Computed values

SrIrCoSi$_2$(100) slab (space group I$\bar{4}$m2, No. 119), 4.0 Å film | DFT-r2SCAN | density of states within about 0.2 eV of the Fermi energy: 0.867 states/eV per atom
HgZnSeTe (space group P$\bar{4}$m2, No. 115), Au incorporated on the Zn sublattice (next to 4 Se), 1 in 8 | vdW-DF2 (remark: doubtful: it includes the strain energy of another functional's geometry) | energy of substitution: 1.82 eV
Cs$_2$MoOCl$_5$(100) slab (space group I4mm, No. 107), 7.2 Å film | DFT (LDA) | E$_{vac}$ − E$_{VBM}$: 5.19 eV
Mg$_5$Rh$_6$P (space group C2/m, No. 12), Fe incorporated on the Rh sublattice (13-fold site), 1 in 12 | DFT-r2SCAN | energy of substitution: 0.98 eV
LuSc$_3$CS$_3$ (space group Amm2, No. 38) | DFT-PBEsol | density of states within about 0.4 eV of the Fermi energy: 0.306 states/eV per atom | energy relative to the composition-weighted average of Sc$_4$CS$_3$ and Lu$_4$CS$_3$ in their Cmmm forms: -1.898 meV atom⁻¹
BaZn$_2$Al$_4$Ga (space group Immm, No. 71) | DFT-PBEsol | formation energy: -0.18 eV atom⁻¹
Hf$_3$TiS$_7$Se (space group Cm, No. 8), Ta incorporated on the Hf sublattice (next to 4 S and 2 Se), 1 in 9 | HSE06+D3(BJ) | computed largest spacing between adjacent energy levels near the Fermi level: 1.073 eV | computed energy gap between occupied and unoccupied states: 0.000 eV
Mo$_3$SnS$_7$Te (space group P3m1, No. 156) | rVV10 | density of states within about 0.4 eV of the Fermi energy: 0.120 states/eV per atom | isotropic shear modulus μ (Hill approximation): 24.05 GPa | Young's modulus (Voigt–Reuss–Hill average): 62.39 GPa | elastic stiffness c11: 169.7 GPa | elastic stiffness c12: 51.30 GPa | elastic stiffness c13: 12.41 GPa
delta-MoN (space group P6$_3$mc, No. 186), Al incorporated on the Mo sublattice (site 1 of 2), 1 in 16 | DFT-r2SCAN | density of states within about 0.4 eV of the Fermi energy: 0.408 states/eV per atom
LaY2Li2Ag (space group I4mm) | rSCAN | density of states within about 0.4 eV of the Fermi energy: 1.017 states/eV per atom
HfRu2Si2 (space group I4/mmm), Ge substituting for Si, 1 in 10 | HSE12s | density of states within about 0.4 eV of the Fermi energy: 0.262 states/eV per atom
Ti$_2$Ru (space group Cmcm, No. 63) | DFT-PBEsol | formation energy: -0.53 eV atom⁻¹
Ba$_2$VN$_3$ (space group Cmce, No. 64), Ge incorporated on the N sublattice (site 2 of 3), 1 in 12 | DFT (LDA) (remark: doubtful: the moment doesn't fit the electron count, so bands are partly filled on this k-mesh) | computed largest spacing between adjacent energy levels near the Fermi level: 0.569 eV | computed energy gap between occupied and unoccupied states: 0.000 eV
V$_4$Ni$_2$P$_3$(010) slab (space group Amm2, No. 38), 10.5 Å film | DFT-HSE06 | density of states within about 0.2 eV of the Fermi energy: 0.460 states/eV per atom
ZrSe2I2, Hf substituting for Zr in a sheet, 25% Hf | DFT-r2SCAN | CBM depth below vacuum: 4.40 eV
Au$_3$Cu$_5$Sn$_8$ (space group P3m1, No. 156), neutral vacant Au site (site 1 of 3), 48-atom cell | DFT-r2SCAN | density of states within about 0.4 eV of the Fermi energy: 0.337 states/eV per atom
NbMoAlC (space group P6$_3$mc, No. 186), neutral antisite Al on the Nb sublattice, 32-atom cell | PBEsol+DMFT | largest long-lived d-shell local moment in the paramagnetic state: 0.109 Bohr magnetons | largest instantaneous d-electron local moment: 1.748 Bohr magnetons
ZrInSeS (space group R3m, No. 160) | r2SCAN+SOC | formation energy: -1.22 eV atom⁻¹
Y$_5$S$_7$ (space group C2/m, No. 12), neutral native S interstitial, 36-atom cell | DFT (LDA) | density of states within about 0.4 eV of the Fermi energy: 0.094 states/eV per atom
Hf$_3$RhCo$_2$Al$_3$(10$\bar{1}$0) slab (space group P$\bar{6}$2m, No. 189), 17.8 Å film | DFT-PBEsol | density of states within about 0.2 eV of the Fermi energy: 0.719 states/eV per atom
Cr$_2$Ni$_9$Sn (space group P4/mmm, No. 123), neutral vacant Ni site (site 4 of 4), 48-atom cell, from the pure elements | DFT-PBEsol | E$_{form}$: 1.56 eV
Mg5Bi (space group R32), (10-10) surface, 8.0 Å film | r2SCAN+D3(BJ)-ATM (remark: doubtful: it includes the strain energy of another functional's geometry) | E$_{surf}$: 0.70 J/m^2
MnNiV$_2$O$_7$ (space group C2, No. 5) | PBEsol+U (remark: not the ground state) | maximum local spin moment: 4.526 Bohr magnetons
NaCl-type SnSe, Co incorporated on the Sn sublattice, 1 in 16 | DFT-PBEsol | energy of substitution: 2.01 eV